Calculated properties

With r²SCAN+rVV10, we obtain for polar orthorhombic HfO2 (space group Pca2₁) (polar-phase (101) in-plane lattice, ε∥ = +1%, this phase in its lowest-energy epitaxial orientation) a mean net Bader charge of Hf of 2.73 e and a mean net Bader charge of O of -1.37 e.
Calculations on o-Hf0.5Zr0.5O2 (Pbcn) (on a (001) polar-phase template at 0% epitaxial strain, in its own energetically favored orientation, one Hf16Zr16O64 quasirandom configuration) with r²SCAN+rVV10 yield a mean net Bader charge of Hf of 2.74 e, a mean net Bader charge of Zr of 2.71 e and a mean net Bader charge of O of -1.36 e.
With r²SCAN+rVV10, we obtain for baddeleyite-type (P21/c) Hf0.5Zr0.5O2 with 3.12% of O sites left empty and no charge compensation of the vacancies (on a (001) polar-phase template at +2% epitaxial strain, in its own energetically favored orientation, one Hf16Zr16O62 quasirandom configuration) a mean net Bader charge of Hf of 2.72 e, a mean net Bader charge of Zr of 2.53 e and a mean net Bader charge of O of -1.35 e.
Calculations on Pca2₁ HfO2 with an uncompensated oxygen-vacancy concentration of 3.12% of the O sublattice ((111)-oriented film, +2% biaxial strain, Hf32O62 supercell) with r²SCAN+rVV10 yield a mean net Bader charge of Hf of 2.65 e and a mean net Bader charge of O of -1.37 e.